Calculated properties

Crystal  Space group  Theory  Result
YMgRu  P21/c  r2SCAN meta-GGA  unscreened Drude ħω_p 2.28 eV; lowest bare plasma energy over all polarisations 2.14 eV; energy of the lowest plasmon mode 11.91 eV; plasmonic figure of merit −ε′/ε″ at 633 nm 0.06; solar-weighted absorptance of an optically thick sample 42 %; luminous transmittance of a 10 nm thick film 21 %
Sr4AuBi2  No. 166  r2SCAN+rVV10  unscreened Drude ħω_p 2.49 eV; energy of the lowest plasmon mode 8.34 eV; solar-weighted absorptance of an optically thick sample 63 %; luminous transmittance of a 10 nm thick film 41 %; hyperbolic bandwidth 0.00 eV; mean imaginary dielectric constant ε₂ due to interband transitions at wavelengths of 800 to 2500 nm 7.7
TaVW2  No. 225  r2SCAN meta-GGA  unscreened Drude ħω_p 7.61 eV; energy of the lowest plasmon mode 15.43 eV; solar-weighted absorptance of an optically thick sample 35 %; luminous transmittance of a 10 nm thick film 18 %; mean imaginary dielectric constant ε₂ due to interband transitions at wavelengths of 800 to 2500 nm 24
Cu2Ag2Au3  No. 65  r2SCAN meta-GGA  unscreened Drude ħω_p 7.96 eV; lowest bare plasma energy over all polarisations 7.20 eV; plasmonic figure of merit −ε′/ε″ at 633 nm 1.5; solar-weighted absorptance of an optically thick sample 21 %; luminous transmittance of a 10 nm thick film 42 %; hyperbolic bandwidth 0.00 eV
MgPd9Cu2  No. 123  r2SCAN meta-GGA  unscreened Drude ħω_p 5.52 eV; lowest bare plasma energy over all polarisations 5.20 eV; plasmonic figure of merit −ε′/ε″ at 633 nm 0.71; solar-weighted absorptance of an optically thick sample 28 %; luminous transmittance of a 10 nm thick film 25 %; hyperbolic bandwidth 0.00 eV
NdMgSi2  No. 141  r2SCAN meta-GGA  unscreened Drude ħω_p 3.11 eV; lowest bare plasma energy over all polarisations 1.98 eV; energy of the lowest plasmon mode 14.89 eV; solar-weighted absorptance of an optically thick sample 44 %; luminous transmittance of a 10 nm thick film 21 %; hyperbolic bandwidth 0.00 eV
MgPdZn2  Pmmn  r2SCAN meta-GGA  unscreened Drude ħω_p 6.97 eV; lowest bare plasma energy over all polarisations 5.92 eV; energy of the lowest plasmon mode 12.61 eV; plasmonic figure of merit −ε′/ε″ at 633 nm 1.4; solar-weighted absorptance of an optically thick sample 27 %; luminous transmittance of a 10 nm thick film 38 %
La4PdZn  No. 216  r2SCAN meta-GGA  unscreened Drude ħω_p 1.34 eV; energy of the lowest plasmon mode 10.63 eV; plasmonic figure of merit −ε′/ε″ at 633 nm 0.76; solar-weighted absorptance of an optically thick sample 33 %; luminous transmittance of a 10 nm thick film 26 %; mean imaginary dielectric constant ε₂ due to interband transitions at wavelengths of 800 to 2500 nm 60
Pd5Si  No. 8  r2SCAN meta-GGA  unscreened Drude ħω_p 5.43 eV; lowest bare plasma energy over all polarisations 4.86 eV; plasmonic figure of merit −ε′/ε″ at 633 nm 0.44; solar-weighted absorptance of an optically thick sample 36 %; luminous transmittance of a 10 nm thick film 28 %; hyperbolic bandwidth 0.00 eV
CaNi4P2  No. 166  r2SCAN meta-GGA  unscreened Drude ħω_p 4.58 eV; lowest bare plasma energy over all polarisations 1.50 eV; energy of the lowest plasmon mode 17.06 eV; plasmonic figure of merit −ε′/ε″ at 633 nm 0.24; solar-weighted absorptance of an optically thick sample 42 %; luminous transmittance of a 10 nm thick film 37 %
Hf3Pt4  R-3  r2SCAN meta-GGA  unscreened Drude ħω_p 2.78 eV; lowest bare plasma energy over all polarisations 2.47 eV; energy of the lowest plasmon mode 15.39 eV; solar-weighted absorptance of an optically thick sample 44 %; luminous transmittance of a 10 nm thick film 25 %; hyperbolic bandwidth 0.00 eV
BaScNi4P4  P4/mmm  r2SCAN meta-GGA  unscreened Drude ħω_p 3.91 eV; lowest bare plasma energy over all polarisations 2.85 eV; energy of the lowest plasmon mode 16.92 eV; solar-weighted absorptance of an optically thick sample 47 %; luminous transmittance of a 10 nm thick film 39 %; hyperbolic bandwidth 0.00 eV
Mg2Rh3Sn2  No. 166  r2SCAN meta-GGA  unscreened Drude ħω_p 4.96 eV; lowest bare plasma energy over all polarisations 3.31 eV; energy of the lowest plasmon mode 15.85 eV; plasmonic figure of merit −ε′/ε″ at 633 nm 0.31; solar-weighted absorptance of an optically thick sample 42 %; luminous transmittance of a 10 nm thick film 34 %
SrMgIn2Ga2  No. 164  r2SCAN meta-GGA  unscreened Drude ħω_p 6.32 eV; lowest bare plasma energy over all polarisations 4.64 eV; energy of the lowest plasmon mode 11.73 eV; plasmonic figure of merit −ε′/ε″ at 633 nm 0.55; solar-weighted absorptance of an optically thick sample 29 %; luminous transmittance of a 10 nm thick film 18 %
Nb4SnGeC2  P-6m2  r2SCAN meta-GGA  unscreened Drude ħω_p 4.63 eV; lowest bare plasma energy over all polarisations 3.38 eV; energy of the lowest plasmon mode 20.57 eV; solar-weighted absorptance of an optically thick sample 42 %; luminous transmittance of a 10 nm thick film 26 %; hyperbolic bandwidth 0.00 eV
Y2WMoC3  No. 8  r2SCAN meta-GGA  unscreened Drude ħω_p 2.65 eV; lowest bare plasma energy over all polarisations 2.15 eV; energy of the lowest plasmon mode 18.01 eV; solar-weighted absorptance of an optically thick sample 52 %; luminous transmittance of a 10 nm thick film 34 %; hyperbolic bandwidth 0.00 eV
Pd5ZnSb  No. 123  r2SCAN meta-GGA  unscreened Drude ħω_p 5.14 eV; lowest bare plasma energy over all polarisations 4.74 eV; plasmonic figure of merit −ε′/ε″ at 633 nm 0.31; solar-weighted absorptance of an optically thick sample 36 %; luminous transmittance of a 10 nm thick film 20 %; hyperbolic bandwidth 0.00 eV
HfTiFe2  No. 123  r2SCAN meta-GGA  unscreened Drude ħω_p 3.37 eV; energy of the lowest plasmon mode 16.38 eV; solar-weighted absorptance of an optically thick sample 46 %; luminous transmittance of a 10 nm thick film 13 %; hyperbolic bandwidth 0.00 eV; mean imaginary dielectric constant ε₂ due to interband transitions at wavelengths of 800 to 2500 nm 21
La4Sb2PSe  No. 10  r2SCAN+rVV10  unscreened Drude ħω_p 3.12 eV; energy of the lowest plasmon mode 0.90 eV; optical transparency window width ΔE above the plasmon 0.17 eV; solar-weighted absorptance of an optically thick sample 65 %; luminous transmittance of a 10 nm thick film 47 %; hyperbolic bandwidth 0.00 eV
CaAu8Al2  C2/m  r2SCAN meta-GGA  unscreened Drude ħω_p 5.22 eV; lowest bare plasma energy over all polarisations 3.92 eV; plasmonic figure of merit −ε′/ε″ at 633 nm 0.68; solar-weighted absorptance of an optically thick sample 30 %; luminous transmittance of a 10 nm thick film 23 %; hyperbolic bandwidth 0.00 eV
Hf2TaInC2  No. 194  r2SCAN meta-GGA  unscreened Drude ħω_p 3.73 eV; lowest bare plasma energy over all polarisations 3.00 eV; energy of the lowest plasmon mode 17.72 eV; solar-weighted absorptance of an optically thick sample 46 %; luminous transmittance of a 10 nm thick film 21 %; hyperbolic bandwidth 0.00 eV
Zn11In  No. 141  r2SCAN meta-GGA  unscreened Drude ħω_p 5.55 eV; lowest bare plasma energy over all polarisations 5.32 eV; energy of the lowest plasmon mode 11.78 eV; plasmonic figure of merit −ε′/ε″ at 633 nm 1.1; solar-weighted absorptance of an optically thick sample 19 %; luminous transmittance of a 10 nm thick film 9 %
IrCu3  No. 129  r2SCAN meta-GGA  unscreened Drude ħω_p 5.74 eV; lowest bare plasma energy over all polarisations 4.80 eV; plasmonic figure of merit −ε′/ε″ at 633 nm 0.54; solar-weighted absorptance of an optically thick sample 29 %; luminous transmittance of a 10 nm thick film 18 %; hyperbolic bandwidth 0.00 eV
YZr2Ga2  No. 127  r2SCAN meta-GGA  unscreened Drude ħω_p 2.99 eV; lowest bare plasma energy over all polarisations 2.71 eV; energy of the lowest plasmon mode 15.38 eV; plasmonic figure of merit −ε′/ε″ at 633 nm 0.11; solar-weighted absorptance of an optically thick sample 47 %; luminous transmittance of a 10 nm thick film 38 %
La2MgZn  P4/mmm  r2SCAN meta-GGA  unscreened Drude ħω_p 3.45 eV; lowest bare plasma energy over all polarisations 3.21 eV; energy of the lowest plasmon mode 4.90 eV; optical transparency window width ΔE above the plasmon 0.00 eV; plasmonic figure of merit −ε′/ε″ at 633 nm 0.31; solar-weighted absorptance of an optically thick sample 38 %
BaPd4Bi2  I4/mcm  r2SCAN meta-GGA  unscreened Drude ħω_p 4.25 eV; lowest bare plasma energy over all polarisations 3.69 eV; energy of the lowest plasmon mode 10.13 eV; solar-weighted absorptance of an optically thick sample 47 %; luminous transmittance of a 10 nm thick film 36 %; hyperbolic bandwidth 0.00 eV
VFe  Pm-3m  r2SCAN meta-GGA  unscreened Drude ħω_p 5.75 eV; energy of the lowest plasmon mode 6.94 eV; solar-weighted absorptance of an optically thick sample 42 %; luminous transmittance of a 10 nm thick film 25 %; mean imaginary dielectric constant ε₂ due to interband transitions at wavelengths of 800 to 2500 nm 25
Sr2RuAuN  No. 123  r2SCAN meta-GGA  unscreened Drude ħω_p 4.57 eV; lowest bare plasma energy over all polarisations 2.44 eV; energy of the lowest plasmon mode 2.77 eV; optical transparency window width ΔE above the plasmon 0.00 eV; plasmonic figure of merit −ε′/ε″ at 633 nm 0.44; solar-weighted absorptance of an optically thick sample 42 %
Cu2AuZn5  No. 69  r2SCAN meta-GGA  unscreened Drude ħω_p 8.65 eV; lowest bare plasma energy over all polarisations 8.58 eV; energy of the lowest plasmon mode 11.79 eV; plasmonic figure of merit −ε′/ε″ at 633 nm 0.93; solar-weighted absorptance of an optically thick sample 21 %; luminous transmittance of a 10 nm thick film 22 %
Ni6Ge2H  No. 225  r2SCAN meta-GGA  unscreened Drude ħω_p 3.49 eV; energy of the lowest plasmon mode 18.79 eV; plasmonic figure of merit −ε′/ε″ at 633 nm 0.66; solar-weighted absorptance of an optically thick sample 36 %; luminous transmittance of a 10 nm thick film 24 %; mean imaginary dielectric constant ε₂ due to interband transitions at wavelengths of 800 to 2500 nm 43
Nb12InGa3  No. 47  r2SCAN meta-GGA  unscreened Drude ħω_p 3.25 eV; lowest bare plasma energy over all polarisations 3.18 eV; energy of the lowest plasmon mode 19.30 eV; plasmonic figure of merit −ε′/ε″ at 633 nm 0.05; solar-weighted absorptance of an optically thick sample 37 %; luminous transmittance of a 10 nm thick film 18 %
Ti4Ni15Sb  No. 123  r2SCAN meta-GGA  unscreened Drude ħω_p 1.85 eV; lowest bare plasma energy over all polarisations 0.58 eV; energy of the lowest plasmon mode 14.95 eV; plasmonic figure of merit −ε′/ε″ at 633 nm 0.08; solar-weighted absorptance of an optically thick sample 37 %; luminous transmittance of a 10 nm thick film 11 %